We ran HSE06-D3(BJ)//r²SCAN+rVV10 on MoCl5 adsorbed on methylated a-SiO2 slab modeling SiOCH, bearing 2.8 Si-CH3 groups and 1.4 OH groups per nm² (lateral cell area: 1.45 nm²) (remark: not checked against measurements; one patch of a glass that a learned potential made; the slab may have a lower form) and found that its molecular adsorption energy (negative if bound) is -0.87 eV.
When a pair made of a Si vacancy and P substituting for Si in 4H-SiC (4H polytype, charge -1, spin 1, on the hexagonal site of Si and the quasi-cubic site of Si, about Cs symmetry, nucleus: Si with 4 C at 1.82 to 1.90 Å, 1.82 Å from the atom with the most spin, mean of 2 alike) is calculated with DD-PBE0 on HSE06 geometries, the Voronoi spin population of the atom is 0.003 electrons.
When gaseous InMe2(CH2Ph)⁺ (doublet, cation of: (benzyl)dimethylindium) is calculated with ωB97X-D3(BJ), the In Hirshfeld charge is 0.71 e, the net Hirshfeld charge of each methyl (CH3) ligand is -0.06 e, the Hirshfeld charge on the benzyl ligand is 0.40 e, the Hirshfeld spin population on the In atom is 0.06, the Hirshfeld spin density on each methyl ligand is 0 and the Hirshfeld spin population on the benzyl ligand is 0.93.
We ran r²SCAN+rVV10 on a free-standing (101) slab of polar orthorhombic (Pca21) HfO2 with 8 cation layers (polar axis c, with 1 × (O²⁻ added on the positive face and O²⁻ taken off on the negative face) per 36 Å² cell) (remark: not checked against measurements) and found that its separation of cation layers 1 and 2 (layer 1 at the face with positive polarization charge) is 1.653 Å, its separation of cation layers 2 and 3 (layer 1 at the face with positive polarization charge) is 1.821 Å, its separation of cation layers 3 and 4 (layer 1 at the face with positive polarization charge) is 1.761 Å, its separation of cation layers 4 and 5 (layer 1 at the face with positive polarization charge) is 1.805 Å, its separation of cation layers 5 and 6 (layer 1 at the face with positive polarization charge) is 1.788 Å and its separation of cation layers 6 and 7 (layer 1 at the face with positive polarization charge) is 1.840 Å.